| compound | system | theory | remark | energy of the +1/0 transition level relative to the valence-band edge of InAs [eV] |
|---|---|---|---|---|
| substitutional In on the As site near the In-terminated InAs(001) surface covered with HfO2 | 8.2 Å deep in InAs, measured from interface 1 (upper cation-terminated (001) face of InAs against HfO2), 4 In neighbours | HISS | one site in one model; the same calculation in HSE06 missed its lab check | 0.32 |